Formula, Space group, System, Functional, Remark, Result
bimolecular gas-phase exchange SiBr₄ + TiCl₄ → SiBr₃Cl + TiBrCl₃, -, -, ωB97X-D3(BJ), -, "distance between the Si and Br atoms of the reacting bond in the first reactant 2.18 Å; Mayer bond order of the reacting Si-Br bond in the first reactant 1.26; Hirshfeld atomic charge on silicon in reactant 1 0.25 e; bond distance d(Ti–Cl) (reactant 2, reacting bond) 2.16 Å; Ti-Cl Mayer BO (reacting bond, reactant 2) 1.20; Hirshfeld (stockholder) charge of titanium in the second reactant 0.42 e"
a-InGaO (In:Ga = 1:5), -, "O atom (bonded to 1 In and 2 Ga; 2.83 Å from the defect) at interstitial H (charge -1; as H on metal; nearest metals Ga at 1.5 Å, Ga at 2.7 Å, Ga at 2.9 Å, In at 3.2 Å and Ga at 3.3 Å)", HSE06 on r2SCAN geometries, such values missed their lab check; a learned potential made the glass; usually not the lowest form at this charge; includes a lasting rearrangement of the glass, ¹⁷O NMR quadrupolar coupling parameter C_Q 6.21 MHz
zirconium nitride, Fm3̄m, "V_Zr–P complex, P coordinated by 1 N", r2SCAN+rVV10 on rescaled r2SCAN geometries, not checked against measurements, "binding energy E_b between the vacancy and the P interstitial (zero-point vibrations omitted, positive if binding is favourable) 2.73 eV; E_b(P–vacancy) for interstitial P (positive = bound, incl. r²SCAN ZPE) 2.76 eV"
aqueous cleavage of the Si-As bond of SiH2(OH)-AsH2 (a cluster model of arsenic-doped silicon) by water (helped by NH3), -, "with 3 extra explicit water molecules and 1 M etchant, via an associative route", ωB97M-V/SMD//B3LYP-D4, this method missed its lab check; the change with temperature is unreliable, "overall free-energy barrier ΔG‡ (80 °C, largest climb from the reactants or any earlier minimum) 63.2 kJ mol⁻¹; log10(k_Eyring/s⁻¹) per bond at 80 °C with 1 mol/L etchant 3.5"